Calculated properties

When ordered Ge₀.₂₅Si₀.₇₅O₂ (C2/m) ((100)-plane biaxial strain: +2%, cell clamped out of plane) is calculated with PBEsol, the mean distance to the nearest neighbour is 1.804 Å, the shortest distance from O to its first shell of neighbours is 1.787 Å and the longest distance from O to its first shell of neighbours is 1.925 Å.

When ScCrSi (Amm2) is calculated with PBE, the net magnetic moment is 0.00 μB/atom.

We ran CHGNet 0.3.0 (machine-learned potential) on Ti₃Co₃Si₂Ge (P6̄) and found that its volume is 13.3 Å³/atom.

We ran PBEsol on HfGe₄SiN₈ (R3m) and found that its lowest optical phonon at the zone centre (negative if imaginary) is 144.1 cm⁻¹, its mean electronic relative permittivity is 7.299 and its long-wavelength refractive index (mean over directions) is 2.702.

When Sr₃HfTi₂O₉ (P4/mmm) (+0.5% biaxial strain parallel to (100)) is calculated with r2SCAN, the mean electron effective mass is 0.68 m_e.

When La₂TiFeO₆ (P4/mmm) is calculated with LDA, the net magnetic moment is 0.08 μB/atom.

When Pb₄C₃Ge (Amm2) is calculated with r2SCAN, the volume is 21.9 Å³/atom.

We ran r2SCAN on an ultrathin sheet of GST124 (GeSb₂Te₄) (remark: doubtful) and found that its electron affinity is 4.13 eV.

When Al₅InAs₃P₃ (P1) (ε_[100] = +3.6%, uniaxial) is calculated with PBE0@PBE, the computed smallest direct gap is 2.968 eV.

When TiCoAgAl (P4mm) ((001)-plane biaxial strain: -3.6%, cell clamped out of plane) is calculated with PBEsol, the density of states within about 0.2 eV of the Fermi level is 0.834 states/eV per atom, the mean Fermi velocity is 2.568 10⁵ m/s, the energy relative to the unstrained cell is 40.28 meV/atom and the mean in-plane stress, positive in tension is -13.66 GPa.

We ran PET-OMat-S (machine-learned potential) on CSi₂ (C2/m) and found that its volume is 12.0 Å³/atom.

When Ca₂Ag₃Ga₃ (Pm) is calculated with PET-OMat-S (machine-learned potential), the formation energy is -0.30 eV/atom.

Experimentally, unstrained SiC (3C, F-43m) has a static permittivity of 9.7 (298 K). When β-silicon carbide ((001)-plane biaxial strain: +4.5%, cell clamped out of plane) is calculated with PBEsol, the static dielectric constant is 11.0.

When ordered In₀.₅Al₀.₅Sb (P3m1) is calculated with GW (G0W0 from LDA), the computed band gap is 0.86 eV.

When Ga4Te2SeS (P3m1) is calculated with PBE+D3(BJ), the volume is 26.4 Å³/atom.

When LiBrF (I4/mmm) is calculated with HSE03, the computed band gap is 1.20 eV.